Q: What does HSE06 with spin–orbit coupling give for trigonal MoSeS [P-3m1, No. 164]?
A: The a-axis Seebeck coefficient αa (undoped, T = 900 K) is -43 μV K⁻¹ and the intrinsic Seebeck coefficient along the c axis at 900 K is -655 μV K⁻¹.

Q: What does r2SCAN give for monoclinic Ag2PO3F [C2/c, No. 15]?
A: The avg. on-site spring constant k of Ag is 51 N/m, the avg. on-site spring constant k of P is 964 N/m, the avg. on-site spring constant k of O is 318 N/m and the avg. on-site spring constant k of F is 203 N/m.